Simulation summary

1. Cu in #225, interstitial C-C pair, 108-atom host supercell, solutes separated by 4.38 Å, no host atom adjacent to both, 6 copper atoms around each carbon: RPBE on rescaled r2SCAN geometries (remark: not checked against measurements; may not be converged with the k-mesh) Eb (positive if bound) 0.009 eV